DFT results

## zinc-blende GaAs (#216), S-vacancy pair (S_As–Va_Ga), charge -1, spin 1/2, about Cs symmetry, nucleus: As with 3 Ga at 2.43 to 2.47 Å, with the most spin, mean of 2 alike
HSE06 hybrid DFT results
remark: the isotropic part lacks core polarization; in a test radical the isotropic part was over 25% off the all-electron value
isotropic part of the ⁷⁵As hyperfine interaction: 406 MHz
⁷⁵As anisotropic hyperfine constant b (A∥ = a + 2b): 90.7 MHz